Calculated properties

Q: What does HSE06-D3(BJ)//r2SCAN+rVV10 give for the reaction O-H* + SiH3(NiPr2) → O-SiH3* + HNiPr2 (first ligand exchange) on Si(100)-(2×1), with one OH and one H on each dimer, and every OH on the same side of the row (1.18 nm² cell) (remark: not checked against measurements)?
A: The adsorption energy before reaction (negative if bound) is -0.73 eV, the reaction energy (from the separated reactants to the separated products) is -0.78 eV, the reaction energy (from the separated reactants to the adsorbed products, before desorption) is -1.17 eV and the desorption energy of the gaseous product is 0.39 eV.

Task: estimate the HSE06-D3(BJ)//r2SCAN+rVV10 result for the etch step (*O)3SiCl + HCl(g) → (*O)2SiCl2 + *OH (HCl breaking the Si-O back bond) on a-SiO$_{2}$ with 4.1 surface OH sites per nm² (at the Si that starts bonded to O at 1.61, O at 1.62, O at 1.64 and Cl at 2.04 Å, whose 1.64 Å bond breaks, 1.45 nm² cell) (remark: not checked against measurements; one patch of a glass that a learned potential made; one site of one small amorphous model; the reference surface relaxed to a lower form; the surface is metastable, as it has a lower form).
Answer: adsorption energy before reaction (negative if bound) -0.46 eV, reaction energy (from the separated reactants to the product) -0.66 eV and reaction energy (from the separated reactants to the product, at the best site found) -1.07 eV